Calculated properties

| crystal | symmetry | case | functional | average volume per atom [Å³/atom] |
|---|---|---|---|---|
| rhombohedral ScSb3Se6 | R3m | - | LDA | 25.3 |
| Ti6PtIn | Pm-3 | - | PET-MAD-S 1.6 (machine-learned potential) | 16.8 |
| monoclinic SnPb4SeTe4 | C2/m | - | HSE06 | 33.0 |
| Na2LiTaS4 | P-42m | +1% uniaxial strain along [100] | r2SCAN | 36.4 |
| ZrAgAl | P-6m2 | -1.5% uniaxial strain along [0001] | MACE-MPA-0 (machine-learned potential) | 18.7 |
| tetragonal CaCu2SiTe4 | I-42m | - | PBEsol | 28.7 |
| HfTeH2 | R3m | - | PET-MAD-S 1.6 (machine-learned potential) | 14.1 |
| YLu3Al4 | Im-3m | - | r2SCAN-L | 21.7 |